Formula	Symmetry	System	Method	Remark	Result
α-quartz SiO2	-	Hf at the Si position paired with C at the Si position, charge 0, C1 symmetry, local vibrational mode: the highest of 5, in a phonon gap	r2SCAN meta-GGA	the structure may be metastable in r2SCAN	angle between the c axis and the displacement of the defect C atom 39 degrees
wurtzite GaN	P63mc	interstitial H next to interstitial N, charge 0, C1 symmetry, local vibrational mode: the 7th highest of 8, in a phonon gap	r2SCAN meta-GGA	-	angle between the c axis and the displacement of the defect N atom 72 degrees